crystal; system; method; remark; negative of the energy of occupied level 2 relative to vacuum, counted from the highest, degenerate levels grouped [eV]; negative of the energy of occupied level 3 relative to vacuum, counted from the highest, degenerate levels grouped [eV]; negative of the energy of occupied level 4 relative to vacuum, counted from the highest, degenerate levels grouped [eV]; negative of the energy of occupied level 5 relative to vacuum, counted from the highest, degenerate levels grouped [eV]; negative of the energy of occupied level 6 relative to vacuum, counted from the highest, degenerate levels grouped [eV]; negative of the energy of occupied level 7 relative to vacuum, counted from the highest, degenerate levels grouped [eV]
gaseous Te(CF3)Cl; name: chloro(trifluoromethyl)tellurium; G0W0@ωB97X-D3(BJ)//ωB97X-D3(BJ); not checked against measurements; 11.6; 12.7; 13.0; 13.7; 15.5; 16.1
gaseous Al(vinyl)Cl2; name: dichloro(vinyl)aluminium; G0W0@ωB97X-D3(BJ)//ωB97X-D3(BJ); not checked against measurements; 11.4; 11.9; 12.2; 12.7; 13.5; 14.5
gaseous Te(NCO)2; name: bis(isocyanato)tellurium; G0W0@ωB97X-D3(BJ)//ωB97X-D3(BJ); not checked against measurements; 11.4; 12.5; 14.6; 16.3; 17.2; 17.9
gaseous Ga(MeCp)Me2; name: dimethyl(methylcyclopentadienyl)gallium; G0W0@ωB97X-D3(BJ)//ωB97X-D3(BJ); not checked against measurements; 8.4; 9.9; 11.4; 12.3; 12.5; 13.2
gaseous GaF3(C2H4); name: (ethylene)trifluorogallium; G0W0@ωB97X-D3(BJ)//ωB97X-D3(BJ); not checked against measurements; 14.2; 14.2; 14.9; 15.1; 15.4; 16.7
gaseous SnEt2Cl2; name: dichlorodiethyltin; G0W0@ωB97X-D3(BJ)//ωB97X-D3(BJ); not checked against measurements; 11.1; 11.4; 11.9; 12.2; 12.6; 13.1
gaseous ZnEt(nBu); name: butyl(ethyl)zinc; G0W0@ωB97X-D3(BJ)//ωB97X-D3(BJ); not checked against measurements; 10.6; 11.6; 12.1; 12.5; 12.8; 13.9